Simulation summary

Q: What does WC give for ordered HfSi0.75Ge0.25 [#6] (remark: doubtful: it includes the strain energy of another functional's geometry)?
A: The mixing energy relative to HfSi and HfGe in the Pnma structure is 7.876 meV per atom.